{"formula": "a-Al0.59Si0.22La0.19Ox", "xc": "r2SCAN+rVV10", "remark": "a learned potential made the glass", "electronic contribution to the dielectric constant": 2.90, "total static dielectric constant": 10.4}
{"formula": "a-Ge–Se–S (37 at.% Ge, 13 at.% Se and 50 at.% S)", "xc": "r2SCAN+rVV10", "remark": "a learned potential made the glass", "density ρ [g/cm³]": 3.290, "modulus of elasticity in tension [GPa]": 21.985, "average CN": 2.703, "mean bond length ⟨d⟩ [angstrom]": 2.277, "formation energy E_f [eV atom⁻¹]": -0.255}
{"formula": "amorphous Si49Al22B21Zn8 oxide", "xc": "r2SCAN+rVV10", "remark": "a learned potential made the glass", "longitudinal speed of sound [km/s]": 5.50, "shear wave speed [km/s]": 3.15}
{"formula": "Ni–Ta–P metallic glass (56 at.% Ni, 28 at.% Ta and 16 at.% P)", "xc": "r2SCAN", "remark": "a learned potential made the glass", "resistivity ρ at 300 K (Kubo-Greenwood) [μΩ·cm]": 197}
{"formula": "a-SiTiGeOx (Si:Ti:Ge = 42:32:26)", "xc": "r2SCAN+rVV10", "remark": "a learned potential made the glass", "density ρ [g/cm³]": 3.08}
{"formula": "Ti–Ta–B metallic glass (49 at.% Ti, 20 at.% Ta and 31 at.% B)", "xc": "r2SCAN", "remark": "a learned potential made the glass; not converged", "thermoelectric power (TEP) at 300 K [μV/K]": 0.3}
{"formula": "a-Si–As–Te–S (15 at.% Si, 5 at.% As, 50 at.% Te and 30 at.% S)", "xc": "r2SCAN+rVV10", "remark": "a learned potential made the glass; the alloy has partly unmixed; this method failed its lab check; its conductivities tend to be low", "Allen–Feldman κ at 600 K [W/m-K]": 0.138}
{"formula": "a-Si0.74P0.26Ox", "xc": "r2SCAN with HSE06's shift", "remark": "a learned potential made the glass", "calculated optical gap E_opt from Tauc extrapolation [eV]": 7.707, "refractive index (633 nm)": 1.483}
{"formula": "Co–Ga–B metallic glass (69 at.% Co, 8 at.% Ga and 23 at.% B)", "xc": "r2SCAN", "remark": "a learned potential made the glass", "density ρ [g/cm³]": 8.226, "average CN": 12.06, "mean bond length ⟨d⟩ [angstrom]": 2.403, "formation energy E_f [eV atom⁻¹]": 0.002}
{"formula": "amorphous Ga10Ge5Se85", "xc": "a learned potential", "density ρ [g/cm³]": 4.195, "total atomic number density [atoms/nm³]": 32.504, "mean coordination number (MCN)": 2.351}
{"formula": "a-Nb0.69Al0.31Ox", "xc": "r2SCAN", "remark": "a learned potential made the glass", "static relative permittivity εr": 16.370}
{"formula": "a-CH (atomic ratio C:H = 72:28, ρ = 2.498 g/cm³)", "xc": "r2SCAN+rVV10", "remark": "a learned potential made the glass; the glass is under strong stress; this method failed its lab check; its conductivities tend to be low", "Allen–Feldman κ at 100 K [W/m-K]": 0.424, "Allen–Feldman κ at 150 K [W/m-K]": 0.779, "Allen–Feldman κ at 200 K [W/m-K]": 1.13, "Allen–Feldman κ at 250 K [W/m-K]": 1.45, "Allen–Feldman κ at 400 K [W/m-K]": 2.16, "Allen–Feldman κ at 500 K [W/m-K]": 2.45}